Computed values

ordered CdS₀.₅Se₀.₅ (space group Pmm2, no. 25), neutral S-site vacancy (site 2 of 2), 24-atom supercell, referenced to the pure elements / r²SCAN (remark: doubtful: it includes the strain energy of another functional's geometry) / defect formation enthalpy ΔHf: 3.08 eV
Au2 Nb1 (space group P6/mmm, no. 191), vanadium replacing Nb, site fraction 1/9 / GGA-PBEsol (remark: doubtful) / total magnetic moment per cell: 0.664 μB
La4Ti3O12 (space group R-3), Sn substituting for La (6-fold site), 1 in 8 / r²SCAN / total magnetic moment per cell: 1 μB / largest single-site spin moment (m_max): 0.227 μB
Ba1 O6 Sc2 Sr2 (space group I4/mmm, no. 139), (101)-oriented surface, t_film = 8.0 Å / r²SCAN / ionisation energy: 4.60 eV
ordered Ga₀.₂₅Al₀.₇₅P₀.₅As₀.₅ (space group P3m1, no. 156), neutral Al-site vacancy (next to 1 As and 3 P), 32-atom supercell, referenced to the pure elements / LDA (remark: doubtful: it includes the strain energy of another functional's geometry) / defect formation enthalpy ΔHf: 4.74 eV
AgIBr2 (space group C2/m), (100) surface, 3.7 Å film / HSE / EA: 4.25 eV
Fe4 Ga4 Y3 (space group I4̄2m, no. 121), neutral Y-site vacancy, supercell of 33 atoms / SCAN+rVV10 (remark: doubtful: the cells may differ in a second way, such as a distortion that only some of them made, so their differences needn't come from the stated change) / total magnetic moment per cell: 27.08 μB / largest single-site spin moment (m_max): 2.507 μB
Ce2 H1 Li1 O3 (space group Immm, no. 71), (100)-oriented surface, t_film = 3.4 Å / GGA-PBEsol / surface energy: 0.92 J m⁻²